Calculated properties

crystal & system & method & AlF$_{2}$ displacement along the outward normal at t = 94.11 fs [angstrom] \\
\hline
fluorinated α-Al2O3(0001), with 15.3 bridging F per nm², then modified (O replaced by 2 F: 1.5 per nm²) & recoil ejection of AlF2 from the surface, COM kick to AlF$_{2}$ along the outward normal, E$_{recoil}$ = 11.42 eV, 3 Al-F bonds to slab, group's Al at depth 1.10 Å from topmost atom, A$_{cell}$ = 1.37 nm², T = 0 K, one run & r²SCAN molecular dynamics & 3.51 \\